Calculated properties

Calculations on the aqueous reaction of water with the Ta2O5 model cluster TaO(OH)2-OTaO(OH)2 that breaks the Ta–O bond (hydrolysis pathway, in pure water, 3 extra water molecules treated explicitly) with ωB97M-V/SMD//B3LYP-D4 (remark: this method missed its lab check; includes the metal's uptake of water; the metal may hold too few waters; forms with a further bridge, which can be much lower, were left out) yield a ΔG(separated reactants → reactant complex) at 25 °C of -94.5 kJ/mol and a Gibbs free energy of the TS relative to separated reactants, Ta-O cleavage with H transfer, at 25 °C of -38.3 kJ/mol.
With HSE06-D3(BJ)//r2SCAN+rVV10, we obtain for the reaction Mn(CF3COO)* + Cl* + CF3COOH(g) → Mn(CF3COO)2* + HCl(g) at a top Mn atom (originally bonded to 5 Cl) on MnCl2(10-14) (in-plane supercell area: 1.58 nm2) (remark: not checked against measurements) an energy of reaction for ligand uptake of 0.28 eV.
Calculations on the splitting of surface-bound CH3OH into surface-bound CH2OH and H on the iridium (111) surface already carrying 1.9 ethylcyclopentadienyl ligands per square nanometer (periodic surface cell of 1.61 square nanometres) with harmonic transition-state theory on r2SCAN+rVV10//rev-vdW-DF2 (remark: the same calculation in rev-vdW-DF2 missed its lab check on clean surfaces' barriers; any barrier to entering the layer is left out) yield a log10 of the reactive uptake coefficient at 300 °C, excluding site blocking by the layer of -3.0.
Calculations on a germanium dangling bond with two Si back-bonds and one Ge back-bond near the SiO2/Si0.5Ge0.5(001) interface, Si0.5Ge0.5 relaxed (1.4 Å into the Si0.5Ge0.5 from interface 1, total charge +1, reaction: Ge-H + H on an anion → bare Ge + H2) with DFT-HSE06 (remark: one path at one site in one model; the reactants have a lower arrangement; this method missed its lab check) yield an energy of the initial structure minus the summed energies of a lone neutral dangling bond, a gas-phase H2 molecule and a hole at the Si0.5Ge0.5 VB maximum of 0.39 eV.
With ωB97M-V/SMD//B3LYP-D4, we obtain for the aqueous cleavage of the Ge-O bond of Ge(GeH3)3-OH (a cluster model of germanium) by acid hydrolysis with H3O⁺ (3 additional explicit water molecules, 1 M etchant, associative mechanism) (remark: this method missed its lab check) a ΔG(separated reactants → reactant complex) at 25 °C of 15.2 kJ/mol, a first transition-state free energy with respect to infinitely separated reactants (germanium–oxygen bond formation and hydrogen transfer, 25 °C) of 29.3 kJ/mol, a free energy of the adduct intermediate relative to the isolated reactants at 25 °C of 12.1 kJ/mol and a Gibbs energy ΔG of the post-reactive complex relative to the reactants at infinite separation (25 °C) of 12.9 kJ/mol.
Calculations on O interstitial in amorphous Ga-Zn-O (Ga:Zn = 1:5) (mean value over the sites) with HISS + transition-state theory with r2SCAN prefactors (remark: a learned potential made the glass; not checked against measurements; it may sooner change its charge at most sites; a lower hop is often missed) yield a log10 of the lowest-barrier hop rate per second, charge 0, O-O bond passing to another pair of O, at 100 °C of -11.7, a log10 of the lowest-barrier hop rate per second, charge 0, O-O bond passing to another pair of O, at 250 °C of -4.6 and a log10 of the lowest-barrier hop rate per second, charge 0, O-O bond passing to another pair of O, at 400 °C of -0.6.
With r2SCAN+rVV10, we obtain for a C dangling bond (backed by three Si, a C adatom over a second-layer C) near the interface of SiO2 on the polar faces of 4H-SiC (model 2) (0.5 Å into the amorphous SiO2 from interface 1, the Si face, (0001), of 4H-SiC against SiO2, total charge 0, reaction: C• + H2 → C-H + H) (remark: one path at one site in one model; the released atom ends up bonded, not free; the same calculation in HSE06 missed its lab check) an initial-state energy relative to the isolated neutral dangling bond and gas-phase H2 of 0.30 eV, a relative energy of the transition state (zero: separated neutral dangling bond and H2 gas molecule) of 0.55 eV and a final-state energy, EFS, with the bare neutral dangling bond and H2 in the gas phase as the energy zero of -2.33 eV.
With DFT-r2SCAN, we obtain for interstitial H in amorphous In-Sn oxide (In:Sn = 9:1) (charge -1, as a hydroxyl whose O is bonded to In at 2.14 Å, In at 2.21 Å, with the next O 1.96 Å from H) (remark: a learned potential made the glass; this method's wavenumbers just missed their lab check) an O-H stretching frequency in the harmonic approximation of 3587 cm⁻¹, an O–H distance of 0.972 Å and a net atomic charge of H from Bader analysis of 0.60 e.
With PBEsol on HSE06 geometries, we obtain for a complex of a N-on-O antisite and a N-on-O antisite in sinoite (Si2N2O) (Q = -1, S = 1/2, point group ~Cs) (remark: this charge is never the stable one) a total spin population on the N atoms of 0.96 electrons, a total spin population on the O atoms of 0.02 electrons and a total spin population on the Si atoms of 0.02 electrons.
With r2SCAN+rVV10, we obtain for the band of the bend of OH bonded to Si (the 2nd highest in wavenumber of 3 such; one mode per cell) at the reacting site after the step O-H* + Si(nPr)(OMe)3 → O-Si(OMe)3* + C3H8 on low-cristobalite SiO2(101) (single-silanol coverage: 4.9 nm⁻²) (slab model with a cell area of 1.6 nm²) (remark: such values missed their lab check in r2SCAN+rVV10; the product may have lower forms) a band position (harmonic approximation) of 1002 cm⁻¹ and a harmonic frequency with H replaced by D of 775 cm⁻¹.
With r2SCAN with semicore states, we obtain for an O atom (bonded to 1 In and 2 Ga at 1.87 to 2.17 Å) in amorphous ternary oxide containing indium and gallium in a mole ratio of 2 to 1 (defect-free, melt-quenched sample 4) (remark: such values missed their lab check; a learned potential made the glass) a C_Q(¹⁷O) of 5.00 MHz.
Calculations on a complex of a Zn-on-Ga antisite and a Hf substitutional on In in InGaZnO4 in P2/m (Ga and Zn ordered in rows, charge +1, spin 1/2, on the In site with 6 O at a mean 2.19 Å, about Cs symmetry, nucleus: O with 3 Zn at 1.97 to 1.98 Å and 1 Ga at 1.99 Å, 2.65 Å from the atom with the most spin) with DFT-HSE06 yield a smallest-magnitude principal value of the ¹⁷O hyperfine tensor of 2.52 MHz, a principal component of A(¹⁷O) with the second-largest magnitude of 2.53 MHz, a ¹⁷O principal hyperfine coupling constant (largest in magnitude) of -29.5 MHz and a core-polarization contribution to the ¹⁷O isotropic hyperfine coupling constant of 8.91 MHz.
Calculations on Mg at an interstitial site in argutite (GeO2) (q = +2, defect density 1×10²⁰ cm⁻³, without phonon-carrier scattering) with HSE06 (partly with r2SCAN force constants) + T-matrix and Boltzmann transport (remark: the same calculation in r2SCAN missed its lab check on dopants that give free carriers; the defect's scattering is probably a little low) yield an average inverse phonon lifetime due to defects at 1.5 THz of 3.8 ns⁻¹, an average inverse phonon lifetime due to defects at 2 THz of 14 ns⁻¹, an average inverse phonon lifetime due to defects at 3 THz of 94 ns⁻¹, an average inverse phonon lifetime due to defects at 4 THz of 240 ns⁻¹, an average inverse phonon lifetime due to defects at 6 THz of 150 ns⁻¹ and an average inverse phonon lifetime due to defects at 8 THz of 130 ns⁻¹.
With r2SCAN ΔSCF, we obtain for a complex of Li at an interstitial site and a Be substitutional on Ga in β-Ga2O3 (charge 0, on the Ga site with 4 O at 1.84 to 1.87 Å, atom: Li with 4 O at 1.79 to 1.94 Å, 1 Ga at 2.26 Å and 1 Be at 2.27 Å, part of the defect) (remark: such values missed their lab check, which had only other elements) a Li 1s core-level binding energy shift relative to substitutional Li on the Ga site in charge state -2 of 1.32 eV, an initial-state Li 1s binding-energy shift with respect to the Li_Ga defect with charge -2 of 1.69 eV and a final-state relaxation contribution to the Li 1s BE shift (reference: Li on the Ga sublattice at charge -2) of -0.37 eV.
Calculations on Hf on Al's site next to Zn on Al's site in alpha-Al2O3 in R-3c (charge -1, spin 1/2, about C1 symmetry, nucleus: O with 3 Al at 1.82 to 1.94 Å and 1 Hf at 2.08 Å, 2.08 Å from the atom with the most spin) with DFT-HSE06 yield a ¹⁷O isotropic hyperfine coupling constant of 2.84 MHz, an axial component of the ¹⁷O hyperfine tensor, (A∥ − A_iso)/2 of -5.48 MHz, an electric quadrupole interaction constant eQV_zz/h of O-17 of -2.63 MHz, a η of 0.89, a Voronoi spin population of the atom of 0.069 electrons and a p contribution to the site's PAW-sphere spin magnetisation of 0.012 electrons.
With ωB97M-V/SMD//B3LYP-D4 with 12 explicit outer waters, we obtain for the dication [La(HSO4)(H2O)7]²⁺ in water (square antiprismatic, singlet, ligand bound by 1 sulfuryl O, protonated at sulfuryl O; ligand, in any protonation state: sulfate) a total intrinsic atomic orbital (IAO) charge on the outer waters of 0.57 e.